First-principles data

Calculations on CrOBr (Pmmn) with r²SCAN+rVV10 yield an exfoliation energy (E_exf) of 16.4 meV Å⁻². Calculations on the (211) facet of β-NiAl with RPBE yield a RPBE Ead(CO) of -1.28 eV. Calculations on HfO2: monoclinic HfO2 with 2 O added, in charge state −2, structure 028ea2 with DFT-r2SCAN yield a total energy change from the initial state of -0.44 eV. Calculations on Ag2ZrBr6 (R-3) with r²SCAN+rVV10 yield a magnetic moment per atom of 0.00 μB/atom. With r²SCAN+rVV10, we obtain for NaBaRhSi (P4/nmm) a magnetic moment per atom of 0.00 μB/atom. Calculations on Si8P5S2 (C2/m) with DFT-r2SCAN yield a magnetic moment per atom of 0.00 μB/atom. Calculations on Si: the Si(001) surface with 1 B and 3 Ge added, and 1 Si removed, structure 3bf235 with PBEsol yield a total energy change from the initial state of -2.05 eV. With DFT-r2SCAN, we obtain for ZrCu5Al7H (Cm) a magnetic moment per atom of 0.00 μB/atom. With DFT-r2SCAN, we obtain for the O interstitial in ZrPdAu (Pnma) an E_bind (single O interstitial) of 2.03 eV, a ΔV on adding one O atom of 10.1 Å³ and a change in total cell magnetisation on addition of one oxygen atom of 0.00 μB. Calculations on Hf2TiSeS5 (R-3m) with DFT-r2SCAN yield an E_f of -1.66 eV per atom. Calculations on Pd grown at 0.05 ML/s on Pd(100) held at 480 K with PBE barriers and bonds in kinetic Monte Carlo yield a log10 of the number of islands per cm² of 12.06 and a proportion of seed left uncovered after 1 monolayers of 4.85 %. Calculations on Pt/Pd/Rh(111) at −1.2% strain, 150 °C with RPBE energies in a Boltzmann average over cells with 0 to 3 CO yield a coverage of CO of 0.25 ML. Calculations on SnSe with 10^19.6 sodium dopant atoms per cubic centimetre, synthesized at 340 °C with the anion share set to 1 with r²SCAN yield a log10 of the p-type carrier density in 1/cm³ of 19.71, an acceptor transition level relative to the VBM of 0.00104 eV, a log10 of the compensating charge density in cm⁻³ of 12.55 and a solute supersaturation Δμ of -0.118 eV. Calculations on CaNiH3 (Pm-3m) with r²SCAN+rVV10 yield a mass per unit volume of 3.98 g cm⁻³, a ΔE vs. competing phases of -51 meV/atom, an E_coh per atom of 3.36 eV per atom and a N(EF) of 0.16 per eV per atom. Calculations on 550 °C-annealed GaAs with a GaP content of 50% and beryllium doping of 10^18.55 cm⁻³ (growth conditions: 1000 °C, anion share 0.57, 10^−1 bar hydrogen) with r²SCAN (remark: in holes, at the solubility limit) yield a log10 of the doping limit per cubic centimeter of 20.56. With r²SCAN+rVV10, we obtain for the (101) surface of BaGa2SiTe6 (I422) an E_surf of 0.37 J m-2. Calculations on NaHf3P4 (R-3m) with DFT-r2SCAN yield a mass per unit volume of 7.26 g cm⁻³, a ΔE vs. competing phases of 19 meV/atom, an E_coh per atom of 5.40 eV per atom and a N(EF) of 0.21 per eV per atom. With DFT-PBE, we obtain for NdNiSb (P63/mmc) (remark: 4f moments left out) a magnetic moment per atom of 0.00 μB/atom. Calculations on Ba3PdO (Pnma) with r²SCAN+rVV10 yield a mass per unit volume of 6.05 g cm⁻³, an E_coh per atom of 4.15 eV per atom and a N(EF) of 0.534 per eV per atom. Calculations on Ba2Ag6S5 (P-1) with r²SCAN+rVV10 yield a volume per atom of 22.8 A^3/atom. Calculations on the (100) surface of Ba2HfTiO6 (Fm-3m) with DFT-r2SCAN yield an E_surf of 1.18 J m-2. With r²SCAN+rVV10, we obtain for NbSiSb (P4/nmm) a mass per unit volume of 7.41 g cm⁻³, a ΔE vs. competing phases of -40 meV/atom, an E_coh per atom of 5.29 eV per atom and a N(EF) of 0.16 per eV per atom. With the study of a defect (r²SCAN, against HSE06's band edges, with one trapped carrier's self-interaction removed), we obtain for interstitial H in Ca3SbAs (Pnma) a ΔHf of the defect at EF = E_VBM + Eg/2 in its most favorable growth limit of 0.25 eV. With DFT-r2SCAN, we obtain for GdPdSb2 (P4/nmm) a volume per atom of 23.9 A^3/atom.